First-principles data

* Sc2CN(110) surface in P4/mmm, tetragonal, 11.5-Å-thick slab: GGA-PBEsol (remark: doubtful: it includes the strain energy of another functional's geometry) surface energy per unit area 1.42 J m⁻²